[PBE] BiSbSe3 (Cc): average distance between Bi and its 3 nearest neighbours = 2.792 Å